DFT results

HSE06+D3(BJ)-ATM gives monoclinic In$_3$GaSeS$_3$ in Pm (remark: doubtful: it includes the strain energy of another functional's geometry) an energy of mixing from In3GaSe4 and In3GaS4 in the Pm structure of 4.176 meV/atom.